Computed values

According to HSE06, Au3GaY4 (Cm, no. 8) has a formation enthalpy of -0.9 eV/atom.
According to PBEsol, Co4Al5Si (C2/m) has a lowest optical phonon frequency at Γ (imaginary shown as negative) of 115.3 cm⁻¹.
At the PBEsol level, a Ca-on-Ta substitution (7-fold site) in Ta3B4 (Immm, no. 71) (1-in-15 replacement) shows a mean density of states in a window of roughly ±0.4 eV centred on EF of 0.226 states/eV per atom.
According to PBEsol, PbSnRu2O6 (R3) (remark: doubtful: it relaxed to a cell whose proportions differ from the given one's by over 8%) has a mean density of states in a window of roughly ±0.4 eV centred on EF of 0.684 states/eV per atom, a spin polarization around the Fermi energy of -4.50 % and a highest spin magnetic moment among all atomic sites of 0.115 Bohr magnetons.